Computed values

r²SCAN+rVV10 gives the Al4Sr(1 1 0) surface [I4/mmm, tetragonal] a surface energy per unit area of 1.04 J/m². DFT (r2SCAN) gives Pb3ZnSi5O14 [P321] a crystal density of 5.97 g cm⁻³, an energy above the convex hull of competing phases of 61 meV atom⁻¹ and a cohesive energy Ec of 5.60 eV per atom. r²SCAN+rVV10 predicts that Li3LuI6 [C2] has a V/N of 32.3 Å^3/atom. r²SCAN+rVV10 predicts that the (001) surface of Na2TaIrSb2 [P-4m2] has a workfunction of 2.40 eV.